Simulation summary

Cu [Fm-3m], free-standing 0.48 nm diameter [111] nanowire, 10 atoms per repeat by RPBE on rescaled r2SCAN geometries (remark: this method missed its lab check on elements' work functions; partly reconstructed from the ideal cut; may not be converged in k-points) → WF 4.15 eV
clean ruthenium (0001) surface, full inhibitor layer of diethyl sulfide (bound by Et2S → C2H5S* + C2H5*), inhibitor coverage 2.5 nm⁻² (molecules), 1.57 nm² cell by r2SCAN+rVV10 (remark: this form may be reached only by further steps) → surface work function 2.96 eV